Calculated properties

## zircon-type ZrSiO4, fluorine-on-oxygen substitution complexed with a phosphorus-on-silicon substitution (F_O–P_Si)
PBE0 results
remark: some electrons of F_O–P_Si(-4) may be the host's own
charge-state transition level (0/-4) referenced to the VBM: 6.39 eV

## AuSnF6 (P-1), (010) surface, ending in F over F and F, from the bulk band edges
r2SCAN+rVV10 results
CBM depth below vacuum: 7.0 eV